| crystal | symmetry | case | functional | remark | result |
|---|---|---|---|---|---|
| trigonal Se | P3121, trigonal | under biaxial strain of +1.6% in the (11-20) plane | MACE-MPA-0+D3(BJ) (machine-learned potential) | - | strain energy 1.610 meV atom⁻¹; mean biaxial stress (tension positive) 0.555 GPa |
| AuFRaSe | P4/nmm, tetragonal | under biaxial strain of -1% in the (110) plane | PBEsol | - | strain energy 0.763 meV atom⁻¹; mean biaxial stress (tension positive) -0.552 GPa |
| chalcopyrite CuGaTe2 | - | -1.5% uniaxial deformation along [110] | PBEsol | - | strain energy 1.420 meV atom⁻¹; uniaxial normal stress (compression negative) -1.139 GPa |
| alpha-P2Zn | P43212, tetragonal | applied [001]–[100] shear of +3% | MACE-MPA-0+D3(BJ) (machine-learned potential) | - | strain energy 1.660 meV atom⁻¹; shear stress 0.921 GPa |
| Al4AsGaSb4 | R3m, rhombohedral | under biaxial strain of +3% in the (0001) plane | PBEsol | - | strain energy 16.89 meV atom⁻¹; mean biaxial stress (tension positive) 3.131 GPa |
| A-type La2O3 | - | uniaxial ε_[11-20] = +3%, ε_⊥ = 0 | PBEsol | - | strain energy 9.107 meV atom⁻¹; uniaxial normal stress (compression negative) 5.910 GPa |
| LiTe2V | P63/mmc, hexagonal | (0001) in-plane biaxial strain of +2%, no out-of-plane cell relaxation | LDA | - | strain energy 7.434 meV atom⁻¹; mean biaxial stress (tension positive) 2.840 GPa |
| Se4O9 | R-3 | -3% biaxial strain in the (0001) plane | LDA | - | strain energy 15.61 meV atom⁻¹; mean biaxial stress (tension positive) -7.497 GPa |
| AgBaBiSr | F-43m, cubic | under biaxial strain of +4.5% in the (111) plane | AM05 | - | strain energy 22.83 meV atom⁻¹; mean biaxial stress (tension positive) 2.316 GPa |
| 1T-SSeSn | - | +2% uniaxial deformation along [11-20] | r2SCAN+D3(BJ) | - | strain energy 3.152 meV atom⁻¹; uniaxial normal stress (compression negative) 2.042 GPa |
| α-PbO2-type O2Sn | Pbcn, orthorhombic | applied [010]–[100] shear of +3.6% | MACE-MPA-0+D3(BJ) (machine-learned potential) | - | strain energy 5.427 meV atom⁻¹; shear stress 4.002 GPa |
| rhombohedral BaBiO3 | - | (11-20) in-plane biaxial strain of +2.25%, no out-of-plane cell relaxation | LDA | doubtful: the cells may differ in a second way, such as a distortion that only some of them made, so their differences needn't come from the stated change | strain energy 8.815 meV atom⁻¹ |
| 2H-Se2W | - | under biaxial strain of +1.5% in the (0001) plane | PET-OMat-S+D3(BJ) (machine-learned potential) | - | strain energy 6.064 meV atom⁻¹; mean biaxial stress (tension positive) 3.175 GPa |
| CSi6Sn | P-42m, tetragonal | under biaxial strain of -1.2% in the (001) plane | HSEsol | - | strain energy 3.142 meV atom⁻¹; mean biaxial stress (tension positive) -2.364 GPa |
| STeW | R3m, rhombohedral | under biaxial strain of -1% in the (0001) plane | SevenNet-0+D3(BJ) (machine-learned potential) | - | strain energy 2.129 meV atom⁻¹; mean biaxial stress (tension positive) -1.756 GPa |
| Cu2CdSiSeTe3 | Cm | -3% uniaxial strain along [100], other dimensions held | r2SCAN+SOC | - | strain energy 7.334 meV atom⁻¹; uniaxial normal stress (compression negative) -3.008 GPa |
| CoNi3Si8 | Pm-3m, cubic | uniaxial ε_[110] = -2.25%, ε_⊥ = 0 | GFN1-xTB (tight binding) | - | strain energy 3.399 meV atom⁻¹; uniaxial normal stress (compression negative) -3.671 GPa |
| InGa2NAs2 | Imm2 | +1.12% shear strain between [100] and [001] | PET-OMAD-S (machine-learned potential) | - | strain energy 0.317 meV atom⁻¹; shear stress 0.498 GPa |
| Ba2FN | R-3m, rhombohedral | (0001) in-plane biaxial strain of +2.4%, no out-of-plane cell relaxation | vdW-DF2 | - | strain energy 9.046 meV atom⁻¹; mean biaxial stress (tension positive) 2.571 GPa |
| AgAl2LiSe4 | I-42m, tetragonal | applied [110]–[001] shear of +3.6% | PBEsol | - | strain energy 1.826 meV atom⁻¹; shear stress 0.699 GPa |
| CsIr3Rb2S6 | Cm, monoclinic | under biaxial strain of +1% in the (001) plane | PET-MAD-S 1.6+D3(BJ) (machine-learned potential) | - | strain energy 2.253 meV atom⁻¹; mean biaxial stress (tension positive) 1.638 GPa |
| 4H-Ge | - | -0.8% uniaxial deformation along [11-20] | Tersoff (force field) | - | strain energy 0.650 meV atom⁻¹; uniaxial normal stress (compression negative) -1.148 GPa |
| YSc2InN4 | Cmmm | -0.5% biaxial strain in the (001) plane | r²SCAN | - | strain energy 0.930 meV atom⁻¹; mean biaxial stress (tension positive) -2.078 GPa |
| CaPt3SrZn | R3m, rhombohedral | -1.5% uniaxial deformation along [1-100] | MACE-MPA-0 (machine-learned potential) | - | strain energy 1.798 meV atom⁻¹; uniaxial normal stress (compression negative) -1.964 GPa |
| Au5Pt | Cmmm, orthorhombic | under biaxial strain of -3.6% in the (100) plane | SevenNet-l3i5 (machine-learned potential) | - | strain energy 15.49 meV atom⁻¹; mean biaxial stress (tension positive) -4.493 GPa |
| C3N6Y2 | C2/m, monoclinic | under biaxial strain of -3% in the (001) plane | r²SCAN | - | strain energy 13.20 meV atom⁻¹; mean biaxial stress (tension positive) -5.809 GPa |
| Cs2BaCd2Se4 | C2/m | +2.4% uniaxial strain along [100] | BEEF-vdW | - | strain energy 2.185 meV atom⁻¹; uniaxial normal stress (compression negative) 0.779 GPa |
| CdS2Te3Zn4 | R3m, rhombohedral | (10-10) in-plane biaxial strain of +1.6%, no out-of-plane cell relaxation | Stillinger-Weber (force field) | - | strain energy 6.486 meV atom⁻¹; mean biaxial stress (tension positive) 2.421 GPa |
| ScSb2Se2S2Br | C2/m | +1% uniaxial strain along [010] | r2SCAN+D3(BJ) | - | strain energy 0.633 meV atom⁻¹; uniaxial normal stress (compression negative) 0.815 GPa |
| Ge4Sn | Imma, orthorhombic | under biaxial strain of -1.2% in the (100) plane | GFN1-xTB (tight binding) | - | strain energy 2.152 meV atom⁻¹; mean biaxial stress (tension positive) -1.062 GPa |
| 3R-GaSe | - | applied [11-20]–[1-100] shear of +4.5% | PET-OMAD-S+D3(BJ) (machine-learned potential) | - | strain energy 5.098 meV atom⁻¹; shear stress 1.584 GPa |
| AgSSeY | Cmm2, orthorhombic | +0.75% uniaxial deformation along [010] | PET-OMat-S (machine-learned potential) | - | strain energy 0.337 meV atom⁻¹; uniaxial normal stress (compression negative) 0.608 GPa |